Calculated properties

Within DFT-r2SCAN, an O atom (bonded to 1 Ga and 2 Zn; to 1 In, 1 Ga and 2 Zn without the defect; 2.66 Å from the defect) at an O vacancy holding one H (charge +1; as H on metal; the missing O was bonded to 1 Ga and 2 Zn; nearest metals Ga at 1.7 Å, Zn at 2.0 Å, Ga at 3.0 Å, Zn at 3.1 Å and Ga at 3.7 Å) in amorphous InGaZnO4 of low density (5.53 g/cm³) (remark: not checked against measurements; a learned potential made the glass; without the cell's charged background, about 0.2 eV higher per unit of positive charge; with the core hole its sign may differ) is found to have an initial-state O 1s core-level binding energy shift relative to the O average in the defect-free film of -0.23 eV and an initial-state O 1s core-level binding energy shift relative to the same atom in the defect-free structure of -0.21 eV.